First-principles data

bare W(110) surface versus an amorphous Si₃N₄ surface with 4.3 NH₂ per nm² and 4.3 NH per nm², initial uptake of HfCl4 after the inhibitor 1,3-dimethylimidazol-2-ylidene (100 Pa; a layer with a one-molecule gap in each cell wherever it stays), p_precursor = 10 Pa by transition-state theory on r2SCAN+rVV10 (no better than guessing on published processes) (remark: this method missed its lab check on sticking probabilities; first steps on ideal surfaces, not a film's selectivity; one patch of a glass that a learned potential made; the slab has a lower form; this approach missed its lab check on selectivity; uptake on Si3N4 may be too high; uptake on W(110) may be too high) => log10 of the uptake rate on W(110) over that on Si3N4 (150 °C) 0.0, log10 of the uptake rate on W(110) over that on Si3N4 (250 °C) 0.0, log10 of the uptake rate on W(110) over that on Si3N4 (350 °C) 0.0